zinc-blende SiGe was studied in r2SCAN, where its volume equals 21 Å³/atom.

Within LDA, the (010) surface of CaHfSi2 (Amm2, orthorhombic) (10.0 Å thick film) is found to have a workfunction of 3.8 eV.